Simulation summary

r2SCAN+rVV10 predicts that a top Zn atom (originally bonded to 3 O) carrying 2 Cl and 2 PEt3 (the surface has 2 H on its O atoms) on bare wurtzite ZnO(10-10) (1.34 nm² cell) has a Bader atomic charge of Zn of 1.00 e, a total Bader charge on the ligands of -0.89 e, a Δz of the Zn atom (positive outward) of 2.43 Å, a shortest Zn–surface bond length of 1.95 Å and a CN of Zn to the surface (remaining bonds, excluding ligands) of 1.